Simulation summary

Task: estimate the SevenNet-0 (machine-learned potential) result for TiSiO4 in P63mc (remark: without LO-TO splitting).
Answer: highest Γ-point phonon frequency 1120 1/cm

As measured, Sc3AlC (Pm-3m) has a = 4.48 Å (perovskite).
Q: What does DFT-PBEsol give for inverse perovskite Sc3AlC?
A: The cell length a is 4.471 Å, the ρ is 3.230 g/cm3 and the mean nearest-neighbour (NN) spacing is 2.421 Å.

Task: estimate the DFT-PBEsol result for CuMn2SbSe4 in Cm.
Answer: formation enthalpy -0.19 eV/atom

Task: estimate the SevenNet-0 (machine-learned potential) result for orthorhombic AlC2N in P2221, #17.
Answer: lowest zone-centre optic mode frequency (negative when imaginary) 224.4 1/cm